DFT results

TiMnO4 (P21/c), neutral manganese vacancy (V_Mn), 36-atom simulation cell | PBEsol (remark: doubtful: the moment doesn't fit the electron count, so bands are partly filled on this k-mesh) | computed gap between filled and empty levels 0.000 eV
Pb4SnSeTe4 (I4mm), neutral tellurium vacancy (V_Te) (site 1 of 4), 30-atom simulation cell | PBEsol | computed gap between filled and empty levels 0.000 eV
TlBiSSe (R3m), Cd substituting for Tl, 1 in 7 | PBEsol | computed gap between filled and empty levels 0.000 eV
In6Se5S (P3m1), substitutional chlorine on the sulfur site (Cl_S), 1 out of 4 | HSE06+D3(BJ) | computed gap between filled and empty levels 0.000 eV
RbKSn2Bi2 (P3m1), neutral Rb-on-K antisite, 24-atom cell | rev-vdW-DF2 | computed gap between filled and empty levels 0.135 eV
delafossite CuGaO2 (R-3m), substitutional vanadium on the gallium site, 14.3% V substitution | PBEsol | computed gap between filled and empty levels 0.113 eV
MoSTe (P3m1) | r2SCAN+D3(BJ)-ATM+SOC | computed gap between filled and empty levels 0.000 eV
stannite Cu2CdGeSe4 (I-42m), Re substituting for Cu, 1 in 8 | r2SCAN | computed gap between filled and empty levels 0.000 eV
InAl4P4Sb (R3m), neutral phosphorus vacancy (V_P) (site 4 of 4), 40-atom simulation cell | r2SCAN+D3(BJ)-ATM (remark: doubtful: the moment doesn't fit the electron count, so bands are partly filled on this k-mesh) | computed gap between filled and empty levels 0.000 eV
SnGe9Si6 (R3m) | optB86b-vdW | computed gap between filled and empty levels 0.148 eV
In6NP3As2 (Pm), substitutional lead on the indium site (Pb_In) (site 2 of 6), 1 out of 12 | r2SCAN+rVV10 | computed gap between filled and empty levels 0.000 eV
ZrPdSi (Pnma), neutral silver interstitial defect (Ag_i), 24-atom simulation cell | BEEF-vdW | computed gap between filled and empty levels 0.000 eV
Cs2NaCeCl6 (Fm-3m) | HSE06 | computed gap between filled and empty levels 4.807 eV | largest spin moment on one atom 0.975 μB
Si8C7Ge (Amm2) | PBEsol+D3(BJ) | computed gap between filled and empty levels 0.000 eV
HfPt2S3Se3 (P3m1), Bi substituting for Se (site 2 of 3), 1 in 12 | HSEsol | computed gap between filled and empty levels 0.000 eV
TaNb3As2P2 (P1) | r2SCAN | computed gap between filled and empty levels 0.000 eV
K2ZnSi2O6 (C2221), substitutional nitrogen on the oxygen site (N_O) (site 1 of 4), 1 out of 24 | DD-r2SCANH | computed gap between filled and empty levels 5.711 eV | net spin moment of the cell 1 μB | largest spin moment on one atom 0.633 μB
Ti3Ni4Si4 (C2/m) | r2SCAN+rVV10 | computed gap between filled and empty levels 0.000 eV
SnGe2Si4 (Imm2), neutral Si-on-Ge antisite (next to 2 Ge and 2 Sn), 28-atom cell | GFN1-xTB (tight binding) | computed gap between filled and empty levels 0.176 eV
NiCN2 (Cmcm), neutral nickel vacancy (V_Ni), 32-atom simulation cell | PBEsol | computed gap between filled and empty levels 0.000 eV
Al5P2As2Sb (Cm), Sn substituting for Al (next to 1 As and 3 P), 1 in 15 | LDA | computed gap between filled and empty levels 0.000 eV
Sn8Ge2S9Se (P1) | r2SCAN (remark: doubtful: the k-points may have missed a band edge, or a crossing of bands) | computed gap between filled and empty levels 0.179 eV
In2AsSb (P1), substitutional tin on the antimony site (Sn_Sb) (site 1 of 2), 1 out of 8 | HSE06 | computed gap between filled and empty levels 0.000 eV
AgZn2AlSe4 (I-42m), Sb substituting for Se, 1 in 16 | r2SCAN | computed gap between filled and empty levels 0.000 eV